Rh(Me-amd)(CO)2 adsorbed on Rh(111) precovered with 5.7 NH per nm² (1.57 nm² cell, Me-amd: N,N'-dimethylacetamidinate) was studied in rev-vdW-DF2, where its C–O bond length in the adsorbate equals 1.19 Å.